Calculated properties

## ScYLi2O4 [Pmc21, No. 26]
hybrid DFT (HSE06) results
theoretical E_gap: 6.1 eV

## CdPbTl2Se4 [P3m1, No. 156]
hybrid DFT (HSE06) results
theoretical E_gap: 0.0 eV